Calculated properties

- cubic ZrV$_{4}$W in F$\bar{4}$3m, no. 216, at 3 GPa: DFT-HSE06 (remark: without LO-TO splitting) top optical phonon 326 cm-1
- L21 NbRu$_{2}$Al, [111] axis strained uniaxially by +1.5%: HISS (remark: without LO-TO splitting) top optical phonon 322 cm-1